Relaxed structures from a DFT study of Sb on Zn's site in ZnTe (F-43m)

They can include metastable forms and reference structures, such as a clean host or a free molecule. Learned potentials proposed many of the starting structures, and made any amorphous part.

A periodic cell (SbTe128Zn127, net moment 1 μB), relaxed in HSE06:
256
Lattice="-12.2927 12.2927 12.2927 12.2927 -12.2927 12.2927 12.2927 12.2927 -12.2927" pbc="T T T"
Zn 12.291 9.223 -9.218
Zn 9.223 12.291 -9.218
Te 13.831 7.688 -7.686
Te 10.757 10.758 -7.68
Te 7.687 13.831 -7.686
Zn 9.215 9.216 -6.15
Te 13.829 4.613 -4.61
Te 10.774 7.694 -4.621
Te 7.694 10.774 -4.621
Te 4.612 13.83 -4.61
Zn 9.271 6.066 -3.186
Zn 6.064 9.272 -3.186
Zn 18.44 3.077 -3.067
Zn 15.373 6.149 -3.079
Zn 6.149 15.373 -3.079
Zn 3.077 18.441 -3.067
Zn 12.266 9.27 -3.047
Zn 9.27 12.267 -3.047
Te 7.464 7.465 -1.831
Te 4.55 4.551 -1.551
Te 13.84 7.694 -1.555
Te 7.694 13.841 -1.555
Te 7.681 1.538 -1.536
Te 19.978 1.536 -1.537
Te 10.763 4.602 -1.544
Te 16.903 4.61 -1.535
Te 1.537 7.682 -1.536
Te 10.718 10.718 -1.499
Te 4.601 10.764 -1.544
Te 4.609 16.904 -1.535
Te 1.535 19.979 -1.537
Zn 12.405 6.065 -0.052
Zn 12.266 12.267 -0.051
Zn 6.065 12.406 -0.052
Zn 6.144 0.003 0.003
Zn 12.292 0.001 0
Zn 3.036 3.037 0.008
Zn 15.402 3.037 -0.002
Zn 9.218 3.072 0.001
Zn 0.002 6.145 0.003
Zn 6.083 6.084 -0.029
Zn 3.071 9.218 0.001
Zn 0 12.292 0
Zn 3.037 15.403 -0.002
Sb 8.756 8.757 0.462
Te 1.536 -1.536 1.538
Te 7.68 -1.534 1.539
Te -1.537 1.536 1.538
Te 4.61 1.538 1.54
Te 10.755 1.538 1.537
Te 16.925 1.515 1.54
Te 1.537 4.61 1.541
Te 7.692 4.629 1.526
Te 13.881 4.555 1.547
Te -1.534 7.68 1.539
Te 4.629 7.693 1.527
Te 1.537 10.756 1.537
Te 4.555 13.881 1.547
Te 1.515 16.926 1.54
Te 11.05 7.465 1.755
Te 7.464 11.05 1.754
Zn 6.145 -3.072 3.074
Zn 18.437 -3.074 3.072
Zn 3.074 0 3.076
Zn 9.216 0.003 3.075
Zn 15.37 -0.006 3.071
Zn 0 3.075 3.076
Zn 6.154 3.083 3.065
Zn 12.299 3.058 3.081
Zn 18.446 3.072 3.072
Zn -3.072 6.145 3.074
Zn 9.248 6.084 3.135
Zn 15.379 6.14 3.079
Zn 3.082 6.155 3.065
Zn 0.002 9.217 3.075
Zn 6.083 9.248 3.136
Zn 3.057 12.299 3.081
Zn -0.007 15.37 3.071
Zn 6.14 15.379 3.079
Zn 3.072 18.446 3.072
Zn 12.405 9.271 3.154
Zn 9.271 12.405 3.154
Te 7.684 -4.607 4.609
Te 4.609 -1.538 4.61
Te 10.752 -1.535 4.607
Te 16.902 -1.538 4.608
Te 1.538 1.539 4.609
Te 7.678 1.538 4.609
Te 13.837 1.525 4.615
Te -1.539 4.609 4.61
Te 4.616 4.616 4.603
Te 16.912 4.604 4.615
Te -4.608 7.684 4.609
Te 1.537 7.679 4.609
Te 7.692 7.693 4.59
Te -1.536 10.753 4.607
Te 10.763 10.764 4.618
Te 1.525 13.837 4.615
Te -1.539 16.902 4.608
Te 4.603 16.913 4.615
Te 10.77 4.551 4.668
Te 13.881 7.672 4.664
Te 4.55 10.77 4.668
Te 7.671 13.881 4.664
Zn 6.146 -6.139 6.147
Zn 3.07 -3.069 6.149
Zn 9.218 -3.071 6.147
Zn 15.33 -3.071 6.109
Zn 6.143 0 6.145
Zn 12.289 -0.003 6.147
Zn 18.441 0.006 6.139
Zn -3.069 3.071 6.149
Zn 3.077 3.077 6.142
Zn 15.368 3.071 6.148
Zn -6.139 6.147 6.147
Zn 0 6.143 6.145
Zn 6.154 6.155 6.136
Zn -3.072 9.218 6.147
Zn 9.218 9.218 6.148
Zn -0.004 12.289 6.147
Zn -3.072 15.33 6.11
Zn 3.071 15.369 6.148
Zn 0.005 18.442 6.139
Zn 0.003 0.003 6.151
Zn 9.211 3.037 6.182
Zn 12.299 6.138 6.161
Zn 3.036 9.212 6.182
Zn 6.137 12.299 6.161
Te 16.847 -4.621 7.63
Te -4.621 16.848 7.631
Te 7.678 -7.66 7.704
Te 4.612 -4.605 7.681
Te 10.756 -4.607 7.684
Te 1.538 -1.536 7.681
Te 7.681 -1.536 7.683
Te 13.825 -1.538 7.68
Te -1.536 1.538 7.681
Te 4.61 1.539 7.681
Te 10.757 1.515 7.704
Te -4.605 4.612 7.681
Te 1.538 4.61 7.681
Te 7.678 4.61 7.682
Te 13.837 4.604 7.694
Te -7.66 7.679 7.704
Te -1.537 7.681 7.683
Te 4.61 7.679 7.682
Te 10.755 7.682 7.681
Te -4.607 10.757 7.684
Te 1.515 10.758 7.704
Te 7.681 10.756 7.681
Te -1.538 13.826 7.68
Te 4.604 13.837 7.694
Zn 12.289 -9.22 9.223
Zn 15.35 -6.155 9.213
Zn 9.222 -6.132 9.233
Zn 6.144 -3.069 9.221
Zn 12.293 -3.073 9.22
Zn 3.068 0.004 9.216
Zn 9.216 -0.014 9.233
Zn 15.356 0.008 9.211
Zn 0.003 3.068 9.216
Zn 6.142 3.075 9.219
Zn 12.289 3.072 9.223
Zn -3.07 6.144 9.221
Zn 3.074 6.143 9.219
Zn 9.216 6.145 9.217
Zn -6.133 9.223 9.233
Zn -0.015 9.216 9.234
Zn 6.144 9.217 9.217
Zn 12.292 9.219 9.218
Zn -9.221 12.289 9.223
Zn -3.074 12.294 9.22
Zn 3.072 12.289 9.223
Zn 9.219 12.292 9.218
Zn -6.155 15.351 9.213
Zn 0.007 15.357 9.211
Te 10.757 -7.681 10.759
Te 7.679 -4.604 10.762
Te 4.606 -1.535 10.754
Te 10.758 -1.545 10.764
Te 1.538 1.538 10.755
Te 7.681 1.537 10.755
Te 13.825 1.54 10.757
Te -1.535 4.607 10.754
Te 4.609 4.609 10.757
Te 10.752 4.612 10.755
Te -4.604 7.68 10.762
Te 1.536 7.681 10.755
Te 7.68 7.68 10.753
Te 10.747 10.748 10.754
Te -7.681 10.757 10.759
Te -1.545 10.758 10.764
Te 4.612 10.753 10.755
Te 1.539 13.826 10.757
Zn 9.221 -9.221 12.294
Zn 6.147 -6.147 12.294
Zn 3.077 -3.077 12.296
Zn 9.22 -3.079 12.298
Zn 6.144 -0.001 12.289
Zn -3.077 3.077 12.296
Zn 3.07 3.071 12.288
Zn 9.218 3.072 12.29
Zn -6.148 6.147 12.294
Zn -0.002 6.144 12.289
Zn 6.145 6.146 12.291
Zn 12.279 6.16 12.289
Zn -9.221 9.222 12.294
Zn -3.079 9.221 12.298
Zn 3.072 9.219 12.29
Zn 9.214 9.214 12.291
Zn 6.16 12.279 12.289
Zn 12.278 12.278 12.296
Te 7.685 -7.682 13.828
Te 4.611 -4.612 13.832
Te 1.547 -1.518 13.818
Te 7.679 -1.542 13.823
Te -1.519 1.548 13.818
Te 4.612 1.539 13.824
Te 10.756 1.536 13.826
Te -4.613 4.612 13.832
Te 1.538 4.612 13.824
Te 7.684 4.61 13.827
Te -7.683 7.685 13.828
Te -1.543 7.68 13.823
Te 4.61 7.684 13.827
Te 10.75 7.689 13.832
Te 1.535 10.757 13.826
Te 7.688 10.75 13.832
Zn 6.147 -3.074 15.367
Zn 3.08 0.006 15.363
Zn 9.222 -0.014 15.352
Zn 0.005 3.08 15.363
Zn 6.146 3.072 15.358
Zn -3.075 6.147 15.367
Zn 3.071 6.147 15.358
Zn 9.218 6.145 15.365
Zn -0.014 9.223 15.352
Te 4.611 -1.538 16.902
Te 1.537 1.537 16.899
Te 7.678 1.515 16.879
Te -1.539 4.611 16.902
Te 4.603 4.604 16.892
Te 1.515 7.679 16.879
Te 7.68 7.68 16.9
Zn 0.007 0.008 18.448
Zn 6.148 -0.006 18.435
Zn 3.071 3.071 18.436
Zn -0.007 6.148 18.435
Zn 6.14 6.14 18.425
Zn 3.11 -3.071 18.475
Zn -3.072 3.11 18.474
Te 1.539 -1.538 19.979
Te -1.538 1.54 19.979
Te 4.604 1.525 19.968
Te 1.525 4.604 19.968
Te 1.515 1.515 23.047

A periodic cell (SbTe128Zn127, charge +2, net moment 1 μB), relaxed in DD-r2SCAN (12.7% exact exchange):
256
Lattice="-12.2229 12.2229 12.2229 12.2229 -12.2229 12.2229 12.2229 12.2229 -12.2229" pbc="T T T"
Te 10.683 10.676 -7.658
Zn 12.3 12.134 -6.2
Zn 9.078 15.356 -6.2
Zn 6.115 6.111 -6.104
Zn 9.167 9.144 -6.111
Zn 15.299 9.138 -6.133
Te 10.563 13.619 -4.715
Te 7.639 4.581 -4.583
Te 10.693 7.628 -4.585
Te 16.81 7.632 -4.583
Te 7.62 10.676 -4.596
Te 13.754 10.665 -4.587
Te 7.609 16.81 -4.587
Zn 6.111 3.055 -3.056
Zn 12.222 3.055 -3.056
Zn 18.334 3.055 -3.056
Zn 3.052 6.108 -3.053
Zn 9.163 6.1 -3.052
Zn 15.281 6.1 -3.06
Zn 12.222 9.127 -3.056
Zn 6.071 15.278 -3.056
Zn 6.092 9.148 -3.045
Zn 9.078 12.134 -2.978
Te 7.639 1.53 -1.529
Te 13.75 1.53 -1.528
Te 19.862 1.528 -1.53
Te 4.583 4.582 -1.53
Te 10.695 4.581 -1.528
Te 16.806 4.581 -1.529
Te 7.635 7.632 -1.529
Te 13.752 7.628 -1.526
Te 4.576 10.691 -1.529
Te 10.691 10.665 -1.524
Te 7.609 13.747 -1.524
Te 4.572 16.808 -1.526
Zn 12.226 0.011 0.003
Zn 18.338 0.007 0
Zn 3.058 3.051 -0.011
Zn 9.169 3.053 -0.003
Zn 15.275 3.058 -0.003
Zn 6.107 6.103 0
Zn 12.218 6.1 0.003
Zn 18.33 6.111 -0.008
Zn 9.145 9.138 0.021
Zn 15.277 9.145 -0.001
Zn 3.047 9.163 0
Zn 6.082 12.201 0.021
Zn 3.044 15.274 0.003
Zn 0.002 18.331 -0.003
Zn 6.089 18.333 -0.001
Zn 3.055 21.386 -0.008
Zn 12.145 12.134 0.089
Zn 9.078 15.201 0.089
Te 7.638 -1.525 1.529
Te 13.749 -1.521 1.532
Te 4.587 1.528 1.521
Te 10.695 1.53 1.528
Te 16.801 1.526 1.523
Te 22.916 1.526 1.517
Te 1.529 4.585 1.517
Te 7.643 4.584 1.523
Te 13.749 4.581 1.528
Te 19.858 4.583 1.521
Te 4.584 7.64 1.524
Te 10.695 7.632 1.532
Te 16.807 7.635 1.529
Te 1.528 10.699 1.523
Te 7.634 10.69 1.532
Te 13.762 10.676 1.547
Te -1.526 13.751 1.528
Te 4.576 13.751 1.532
Te 1.525 16.805 1.528
Te 7.62 16.818 1.547
Te 4.58 19.863 1.529
Te 1.527 22.914 1.521
Te 10.691 13.746 1.557
Zn 3.076 -0.022 3.027
Zn 21.39 0 3.033
Zn 6.13 3.044 3.037
Zn -0.001 3.055 3.016
Zn 18.315 3.067 3.037
Zn 3.054 6.11 3.033
Zn -0.012 9.186 3.037
Zn 0.011 21.371 3.037
Zn 12.233 -3.037 3.074
Zn 18.34 -3.049 3.062
Zn 9.174 0 3.052
Zn 15.278 0.007 3.06
Zn 12.222 3.055 3.056
Zn 9.167 6.103 3.06
Zn 15.27 6.111 3.052
Zn 12.211 9.148 3.074
Zn 6.104 9.16 3.062
Zn 3.047 12.223 3.06
Zn 9.145 12.201 3.084
Zn -0.001 15.278 3.056
Zn 6.092 15.267 3.074
Zn -3.049 18.334 3.06
Zn 3.055 18.326 3.052
Te 7.638 -4.583 4.587
Te 13.749 -4.58 4.591
Te 4.588 -1.533 4.579
Te 10.693 -1.524 4.588
Te 16.802 -1.529 4.583
Te 1.531 1.524 4.554
Te 7.646 1.528 4.58
Te 13.748 1.528 4.584
Te 19.843 1.516 4.565
Te -1.532 4.587 4.554
Te 4.602 4.595 4.565
Te 10.696 4.582 4.584
Te 16.799 4.583 4.58
Te 7.642 7.64 4.583
Te 13.751 7.634 4.588
Te 1.539 7.658 4.565
Te -1.528 10.702 4.58
Te 4.584 10.698 4.583
Te 10.695 10.691 4.591
Te -4.58 13.749 4.588
Te 1.526 13.752 4.584
Te 7.635 13.751 4.591
Te -1.528 16.804 4.584
Te 4.578 16.807 4.588
Te 1.527 19.855 4.58
Zn 3.144 2.978 6.023
Zn -0.078 6.2 6.023
Zn 12.226 -6.109 6.123
Zn 9.174 -3.06 6.111
Zn 15.278 -3.052 6.119
Zn 6.14 -0.022 6.09
Zn 12.225 0.002 6.114
Zn 18.311 0 6.112
Zn 9.178 3.051 6.108
Zn 15.267 3.059 6.108
Zn 6.133 6.11 6.112
Zn 12.219 6.108 6.114
Zn 18.305 6.132 6.09
Zn -3.078 9.196 6.09
Zn 3.054 9.189 6.112
Zn 9.167 9.163 6.119
Zn 15.27 9.171 6.112
Zn -0.005 12.234 6.108
Zn 6.107 12.223 6.119
Zn 12.218 12.219 6.123
Zn -3.054 15.281 6.114
Zn 3.052 15.275 6.114
Zn 9.163 15.274 6.123
Zn 0.003 18.323 6.108
Zn 6.115 18.326 6.112
Te 1.659 4.716 7.507
Te 7.639 -7.641 7.641
Te 13.75 -7.64 7.642
Te 10.695 -4.584 7.641
Te 16.801 -4.589 7.638
Te 7.646 -1.532 7.64
Te 13.748 -1.528 7.64
Te 4.612 1.524 7.635
Te 10.697 1.528 7.64
Te 16.795 1.526 7.638
Te 7.65 4.585 7.638
Te 13.748 4.583 7.64
Te 10.696 7.639 7.64
Te 16.799 7.643 7.64
Te -1.532 7.668 7.635
Te 4.602 7.658 7.627
Te -4.588 10.702 7.64
Te 1.529 10.706 7.638
Te 7.643 10.699 7.638
Te -7.64 13.751 7.641
Te -1.528 13.753 7.64
Te 4.583 13.752 7.64
Te 1.527 16.804 7.64
Zn 3.144 -0.089 9.09
Zn -3.145 6.2 9.09
Zn 12.222 -9.168 9.167
Zn 9.169 -6.115 9.164
Zn 6.13 -3.075 9.156
Zn 12.222 -3.056 9.167
Zn 9.178 -0.004 9.163
Zn 15.267 -0.004 9.171
Sb 0 3.055 9.167
Zn 6.151 3.055 9.167
Zn 12.222 3.055 9.167
Zn 9.178 6.114 9.171
Zn 15.267 6.114 9.163
Zn 3.144 6.2 9.244
Zn -6.131 9.185 9.156
Zn -0.001 9.207 9.167
Zn 6.13 9.185 9.178
Zn 12.222 9.167 9.167
Zn -3.06 12.234 9.163
Zn 3.058 12.234 9.171
Zn 9.169 12.225 9.17
Te 10.695 -7.64 10.692
Te 7.643 -4.589 10.696
Te 13.749 -4.584 10.693
Te 4.602 -1.547 10.707
Te 10.696 -1.528 10.694
Te 7.65 1.526 10.697
Te 13.748 1.528 10.695
Te 4.612 4.587 10.699
Te 10.697 4.583 10.695
Te 7.646 7.643 10.694
Te 13.748 7.639 10.694
Te -4.603 7.658 10.707
Te 1.531 7.668 10.699
Te -7.645 10.699 10.696
Te -1.53 10.706 10.697
Te 4.587 10.702 10.694
Te 10.695 10.695 10.693
Te 1.659 1.395 10.827
Te -1.661 4.715 10.827
Zn 9.163 -9.163 12.212
Zn 12.218 -6.109 12.212
Zn 9.167 -3.052 12.215
Zn 6.133 0 12.222
Zn 12.219 0.002 12.22
Zn 9.178 3.059 12.226
Zn 6.14 6.132 12.244
Zn -3.056 9.189 12.222
Zn 3.076 9.195 12.244
Zn 9.174 9.171 12.223
Zn -6.108 12.223 12.215
Zn 3.143 3.133 12.311
Zn 0.077 6.199 12.311
Te 10.695 -4.58 13.744
Te 10.693 7.634 13.746
Te 7.638 10.694 13.747
Te 7.642 -1.529 13.752
Te 4.602 1.516 13.769
Te 1.531 4.587 13.78
Te 7.646 4.583 13.755
Te 4.588 7.643 13.755
Te -1.54 7.658 13.769
Zn 9.145 -6.091 15.25
Zn 6.104 -3.049 15.272
Zn 3.054 0 15.301
Zn 9.167 0.008 15.274
Zn -0.001 3.055 15.319
Zn 6.129 3.067 15.297
Zn -3.056 6.11 15.301
Zn 3.076 6.132 15.307
Zn -6.105 9.16 15.272
Te 7.634 -4.579 16.802
Te 4.584 -1.529 16.81
Te 1.529 1.526 16.818
Te -1.53 4.585 16.818
Te 4.587 4.583 16.813
Te 7.638 7.635 16.805
Zn 6.107 0.008 18.334
Zn 3.058 3.059 18.345
Te 1.526 -1.528 19.864
Te -1.528 1.528 19.865
Zn 3.052 0.002 21.387
Te 1.527 1.528 22.915
Zn 0.003 -0.004 24.434

A periodic cell (SbTe128Zn127, charge +1), relaxed in DD-r2SCAN (12.7% exact exchange):
256
Lattice="-12.2229 12.2229 12.2229 12.2229 -12.2229 12.2229 12.2229 12.2229 -12.2229" pbc="T T T"
Zn 12.219 12.215 -12.215
Te 13.751 10.692 -10.692
Zn 12.222 9.167 -9.167
Zn 9.171 12.224 -9.165
Te 7.643 7.638 -7.638
Te 13.751 7.642 -7.642
Te 10.694 10.692 -7.642
Te 7.643 13.753 -7.64
Zn 6.128 6.108 -6.108
Zn 12.219 6.119 -6.119
Zn 18.318 6.1 -6.1
Zn 9.171 9.169 -6.11
Zn 15.273 9.165 -6.11
Zn 6.127 12.234 -6.1
Zn 12.225 12.215 -6.119
Te 7.646 4.58 -4.58
Te 13.752 4.596 -4.596
Te 19.86 4.582 -4.582
Te 10.695 7.641 -4.584
Te 16.802 7.64 -4.581
Te 7.643 10.694 -4.581
Te 13.75 10.693 -4.584
Te 10.693 13.738 -4.596
Te 4.584 13.752 -4.582
Te 7.635 16.803 -4.59
Te 4.619 7.628 -4.547
Zn 6.109 3.057 -3.058
Zn 12.215 3.081 -3.082
Zn 18.332 3.053 -3.054
Zn 9.169 6.116 -3.056
Zn 15.273 6.113 -3.055
Zn 12.222 9.167 -3.056
Zn 9.171 12.221 -3.055
Zn 6.113 15.28 -3.054
Zn 3.053 18.339 -3.055
Zn 3.059 6.108 -3.039
Zn 6.137 9.174 -3.03
Zn 3.066 12.234 -3.04
Te 13.761 1.563 -1.564
Te 1.529 1.515 -1.515
Te 7.638 1.529 -1.529
Te 19.868 1.531 -1.531
Te 4.587 4.58 -1.521
Te 10.695 4.588 -1.53
Te 16.809 4.59 -1.531
Te 1.529 7.638 -1.523
Te 7.652 7.638 -1.515
Te 13.749 7.64 -1.527
Te 4.585 10.694 -1.523
Te 10.696 10.694 -1.527
Te 7.635 13.744 -1.531
Te 1.527 13.753 -1.523
Te 4.576 16.803 -1.531
Te 1.527 19.863 -1.527
Zn 12.182 0.079 -0.079
Zn 6.095 0.011 -0.011
Zn 18.35 0.003 -0.003
Zn 3.05 3.056 0.002
Zn 9.156 3.071 -0.011
Zn 15.281 3.072 -0.003
Zn -0.002 6.11 0.005
Zn 6.11 6.116 0.002
Zn 12.221 6.116 -0.002
Zn 3.057 9.169 0.005
Zn 9.175 9.17 0.008
Zn 15.27 9.164 0.008
Zn 0.001 12.224 0.005
Zn 6.112 12.221 0.005
Zn 12.224 12.218 -0.001
Zn 3.053 15.279 0.005
Zn 9.163 15.262 -0.003
Zn 0.002 18.342 0.008
Zn 6.094 18.331 -0.003
Zn 3.051 21.392 -0.001
Te 13.923 -1.355 1.355
Te 7.623 -1.525 1.525
Te 19.866 -1.527 1.527
Te -1.528 1.527 1.53
Te 4.579 1.53 1.529
Te 10.692 1.543 1.525
Te 16.842 1.563 1.517
Te 1.526 4.584 1.529
Te 7.636 4.588 1.529
Te 13.752 4.588 1.527
Te -1.525 7.642 1.527
Te 4.582 7.641 1.529
Te 10.697 7.638 1.531
Te 1.524 10.692 1.527
Te 7.639 10.694 1.53
Te 13.747 10.695 1.531
Te -1.527 13.75 1.529
Te 4.57 13.738 1.527
Te 10.693 13.746 1.527
Te 1.527 16.807 1.53
Te 7.603 16.77 1.517
Te -1.529 19.865 1.531
Te 4.579 19.86 1.527
Zn 9.087 0.079 3.016
Zn 6.085 3.081 3.049
Zn 6.09 -3.056 3.056
Sb 12.222 -3.056 3.056
Zn 18.355 -3.056 3.056
Zn 3.051 0.001 3.054
Zn 15.357 0.079 3.096
Zn -0.001 3.055 3.056
Zn 12.222 3.076 3.056
Zn 18.36 3.081 3.063
Zn -3.048 6.119 3.059
Zn 3.047 6.119 3.053
Zn 9.165 6.116 3.054
Zn 15.28 6.116 3.058
Zn -0.001 9.167 3.056
Zn 6.111 9.167 3.056
Zn 12.222 9.167 3.056
Zn -3.048 12.215 3.053
Zn 3.047 12.215 3.059
Zn 9.165 12.218 3.058
Zn -0.001 15.278 3.056
Zn 6.085 15.252 3.063
Zn -3.052 18.332 3.054
Zn 3.051 18.332 3.058
Te 7.623 -4.586 4.586
Te 4.579 -1.527 4.585
Te 16.821 -1.525 4.586
Te 1.527 1.527 4.582
Te 13.753 1.543 4.586
Te 7.603 1.564 4.595
Te -1.527 4.584 4.583
Te 4.57 4.596 4.585
Te 10.693 4.588 4.585
Te 16.808 4.588 4.583
Te -4.583 7.641 4.583
Te 1.524 7.642 4.584
Te 7.639 7.64 4.582
Te 13.747 7.638 4.581
Te -1.525 10.692 4.584
Te 4.582 10.693 4.583
Te 10.697 10.695 4.581
Te -4.571 13.738 4.585
Te 1.526 13.75 4.583
Te 7.636 13.746 4.583
Te -1.528 16.807 4.582
Te 4.579 16.804 4.583
Te 13.924 -4.758 4.758
Te 10.521 -1.354 4.757
Zn 6.094 0.003 6.115
Zn -3.051 3.056 6.109
Zn 3.053 3.055 6.107
Zn 9.163 3.072 6.115
Zn 15.289 3.071 6.123
Zn -6.111 6.116 6.109
Zn 0.001 6.11 6.107
Zn 6.112 6.113 6.107
Zn 12.224 6.116 6.113
Zn -3.058 9.169 6.107
Zn 3.057 9.165 6.107
Zn 9.174 9.164 6.104
Zn 15.27 9.17 6.104
Zn -0.002 12.224 6.107
Zn 6.11 12.218 6.11
Zn 12.221 12.218 6.113
Zn -3.054 15.279 6.107
Zn 3.05 15.278 6.11
Zn 9.156 15.262 6.123
Zn 12.182 -6.191 6.191
Zn 9.087 -3.096 6.191
Zn 15.358 -3.016 6.191
Zn 12.262 0.079 6.191
Te 4.576 1.531 7.643
Te 1.527 4.581 7.635
Te 7.635 4.59 7.643
Te 13.749 4.588 7.642
Te -1.53 7.638 7.635
Te 4.585 7.64 7.635
Te 10.696 7.64 7.639
Te 16.793 7.638 7.627
Te -4.587 10.694 7.635
Te 1.529 10.696 7.635
Te 7.651 10.696 7.627
Te 13.749 10.694 7.639
Te -7.636 13.744 7.643
Te 10.695 13.746 7.642
Te -1.528 13.753 7.635
Te 4.587 13.754 7.633
Te 13.761 -7.675 7.675
Te 10.692 -4.586 7.655
Te 7.603 -1.517 7.675
Te 13.753 -1.525 7.655
Te 10.684 1.564 7.675
Zn 0.006 3.03 9.141
Zn -6.138 9.174 9.141
Zn -0.001 9.167 9.146
Zn 6.137 9.16 9.141
Zn 12.215 -9.193 9.193
Zn 9.156 -6.123 9.183
Zn 6.085 -3.063 9.193
Zn 12.222 -3.056 9.188
Zn 3.053 -0.005 9.167
Zn 9.163 0.003 9.184
Zn 6.113 3.054 9.166
Zn 12.229 3.081 9.193
Zn -3.06 6.108 9.151
Zn 3.066 6.1 9.151
Zn 9.171 6.113 9.167
Zn 12.222 9.167 9.167
Zn -3.067 12.234 9.151
Zn 3.058 12.226 9.151
Zn 9.169 12.218 9.168
Te 10.695 -7.642 10.699
Te 7.636 -4.583 10.699
Te 4.57 -1.527 10.708
Te 10.693 -1.527 10.7
Te 1.527 1.523 10.693
Te 7.635 1.531 10.702
Te -1.539 4.547 10.659
Te 4.584 4.582 10.694
Te 10.693 4.596 10.708
Te -4.62 7.628 10.659
Te 1.53 7.636 10.68
Te 7.643 7.64 10.693
Te -7.644 10.694 10.693
Te -1.531 10.697 10.68
Te 4.619 10.705 10.66
Te 10.695 10.693 10.696
Zn 0.039 6.032 12.144
Zn 3.134 9.127 12.144
Zn -3.136 9.207 12.144
Zn 9.169 -9.168 12.228
Zn 6.11 -6.11 12.228
Zn 9.165 -3.058 12.228
Zn 6.112 -0.005 12.225
Zn 3.066 3.04 12.212
Zn 9.171 3.055 12.225
Zn 6.127 6.1 12.212
Zn 9.171 9.165 12.221
Te -1.702 7.465 13.577
Te 7.651 -7.627 13.749
Te 1.53 4.568 13.748
Te 4.598 7.636 13.748
Te 4.582 -4.583 13.752
Te 7.639 -1.53 13.751
Te 4.585 1.523 13.752
Te 7.643 4.581 13.752
Zn 3.135 6.032 15.239
Zn 6.111 -3.056 15.279
Zn 3.057 -0.005 15.277
Zn -0.001 3.035 15.279
Zn 6.137 3.029 15.272
Zn -3.135 6.032 15.319
Te 4.582 -1.529 16.805
Te 1.529 1.523 16.808
Te 4.619 4.547 16.817
Te -1.531 4.568 16.809
Zn 6.11 -0.002 18.33
Zn 3.058 3.039 18.338
Zn 3.05 -0.002 21.389
